HSE06@PBE gives Zn$_{3}$SeTe$_{2}$ (space group P3m1, trigonal) a calculated band gap of 1.46 eV.

DFT (LDA) predicts that VSSe (space group P3m1) (remark: doubtful) has a DOS at the Fermi level of 0.848 states/eV per atom and a largest local spin magnetic moment μ$_{spin}$ of 0.000 μB.